Computed values

LAK gives H on O's site in a stack of amorphous HfO2 between TiN(001) electrodes with 5.2 more O per nm² (2.6 Å from the electrode's outer plane at interface 1, at a site bonded to 1 Hf + 1 Ti, 8.6×10¹³ per cm²) (remark: one site in one model; the defect moves or rebonds away from this site; not checked against measurements) a formation energy with the electron reservoir at the electrode Fermi level and H2 and O2 molecules as the atomic reservoirs of 3.81 eV.